| crystal | case | functional | remark | reaction enthalpy at 298 K [eV] |
|---|---|---|---|---|
| reaction Rh(CH2CHCH2)(CO)2(g) + 2 H2O(g) → Rh(s) + 2 CO2(g) + 3/2 C2H2(g) + 3 H2(g) | - | ωB97M(2) with measured sublimation enthalpies | the same calculation in ωB97M-V missed its lab check | 2.75 |
| the reaction MoO2Br2(g) + 3 CH3OH(g) → Mo(s) + 3 HCHO(g) + 2 HBr(g) + 2 H2O(g) | - | ωB97M-V with measured sublimation enthalpies | this method missed its lab check | 1.89 |
| net ALD reaction MoBr4(g) + 4 SiH3CH3(g) → MoSi2(s) + 4 CH3(g) + 6 H2(g) + 2 SiBr2(g) | - | ωB97M-V with measured sublimation enthalpies and rev-vdW-DF2's formation energy of the solid | this method missed its lab check | 6.35 |
| the reaction Co(tmeda)Cl2(g) + 8 SiH2Cl2(g) → CoSi2(s) + tmeda(g) + 6 SiHCl3(g) + 5 H2(g) | tmeda: tetramethylethylenediamine | ωB97M-V with measured sublimation enthalpies and rev-vdW-DF2's formation energy of the solid | this method missed its lab check | -2.24 |
| reaction Pt(CH3)2(cod)(g) + 2 SiH3Cl(g) → PtSi(s) + SiCl2(g) + 4 C2H2(g) + 5 H2(g) + 2 CH3(g) | cod: 1,5-cyclooctadiene | CCSD(T) with measured sublimation enthalpies and rev-vdW-DF2's formation energy of the solid | - | 11.06 |
| deposition of TiSi2(s) from TiCl4(g) and 8 SiH3Cl(g), releasing 6 SiCl2(g) and 12 H2(g) | - | ωB97M-V with measured sublimation enthalpies and rev-vdW-DF2's formation energy of the solid | this method missed its lab check | 6.89 |
| the reaction Ru(cod)(CO)3(g) + 2 CH3CH(CH3)OH(g) → Ru(s) + 2 CH3C(CH2)OH(g) + 4 C2H4(g) + 3 CO(g) | cod: 1,5-cyclooctadiene | ωB97M-V with measured sublimation enthalpies | this method missed its lab check | 4.36 |
| reaction Ni(iPr-dad)2(g) + 2/3 Si3H8(g) → NiSi2(s) + 4 CH3C(CH2)NH2(g) + 2 C2H4(g) + 2/3 H2(g) | iPr-dad: 1,4-diisopropyl-1,4-diazabutadiene | ωB97M-V with measured sublimation enthalpies and rev-vdW-DF2's formation energy of the solid | this method missed its lab check | -0.49 |